Calculations on the reaction cyclo[C(CHC)CCHCHCH]* → cyclo[C(CHC)CCCHCH]* + H* on Ru(0001) with harmonic transition-state theory on r2SCAN+rVV10//rev-vdW-DF2 (remark: the same calculation in rev-vdW-DF2 missed its lab check on barriers) yield a log10 kf(200 °C) in s⁻¹ of 7.8, a log10 kf(300 °C) in s⁻¹ of 8.7, a log10 kf(400 °C) in s⁻¹ of 9.3 and a log10(k_rev/s⁻¹) at 300 °C, per site at unit coverages of 7.4.

With RPBE, we obtain for Zr at the Σ7 (321)[-111] symmetric tilt grain boundary in bcc Mo (one solute atom per 0.93 nm²) (remark: the same calculation in r2SCAN missed its lab check) an E_seg at the most favorable segregation site, relative to a substitutional site in bulk Mo (negative if bound) of -0.87 eV.

With optB88-vdW//rev-vdW-DF2, we obtain for the reaction cyclo[C(CH2CH3)(SiCl2)CHCHCHCH]* → cyclo[C(CH2CH3)(SiCl)CHCHCHCH]* + Cl* on Si-terminated CoSi2(111) (remark: the same calculation in rev-vdW-DF2 missed its lab check) an activation barrier relative to the adsorbed reactant of 0.13 eV.

Calculations on the reaction HfCl3* → HfCl2* + Cl* (further dissociation; following HfCl4 → HfCl3* + Cl*; the grafted Hf is bonded to three O of the surface) on bare amorphous InGaZnO4 (1.16 nm² cell) with r2SCAN+rVV10 (remark: one patch of a glass that a learned potential made; other bonds change too) yield a new Cl-Ga bond length in the product of 2.54 Å.